{"compound": "alpha-quartz SiO2", "space_group": "P3221", "system": "C on Si's site next to interstitial Cu, charge 0, spin 1/2, about C2 symmetry", "method": "r²SCAN on HSE06 geometries", "net unpaired spin on all carbon atoms combined [electrons]": 0.20, "net unpaired spin on all copper atoms combined [electrons]": 0.55, "net unpaired spin on all oxygen atoms combined [electrons]": 0.24, "net unpaired spin on all silicon atoms combined [electrons]": 0.01}
{"compound": "4H-silicon carbide", "system": "interstitial Fe atom, 4H polytype, q = -1, S = 1/2, ~C1", "method": "r²SCAN on HSE06 geometries", "net unpaired spin on all carbon atoms combined [electrons]": 0.16, "net unpaired spin on all iron atoms combined [electrons]": 0.85, "net unpaired spin on all silicon atoms combined [electrons]": -0.01}
{"compound": "beta-silicon nitride", "space_group": "P63/m", "system": "Ge at the Si position adjacent to C at the N position, 0 charge state, spin-1/2, at the N site with 3 Si neighbors at an average distance of 1.73 Å, near-Cs symmetry", "method": "r²SCAN on HSE06 geometries", "net unpaired spin on all carbon atoms combined [electrons]": 0.74, "net unpaired spin on all germanium atoms combined [electrons]": 0.01, "net unpaired spin on all nitrogen atoms combined [electrons]": 0.23, "net unpaired spin on all silicon atoms combined [electrons]": 0.03}
{"compound": "sinoite (disilicon dinitride oxide)", "system": "O-site vacancy adjacent to C at the N position, 0 charge state, S = 1/2, symmetry close to C1", "method": "PBEsol on HSE06 geometries", "net unpaired spin on all carbon atoms combined [electrons]": 0.71, "net unpaired spin on all nitrogen atoms combined [electrons]": 0.15, "net unpaired spin on all oxygen atoms combined [electrons]": 0.05, "net unpaired spin on all silicon atoms combined [electrons]": 0.09}